Simulation summary

* In dangling bond (backed by two As and one O) with Si in place of the In near the interface of HfO2 on In-terminated InAs(001), 0.2 Å into the InAs from interface 1, its upper cation-terminated (001) face against HfO2: r2SCAN (remark: one site in one model; shallow levels aren't counted) q (E_VBM ≤ EF ≤ E_CBM, InAs) 1 e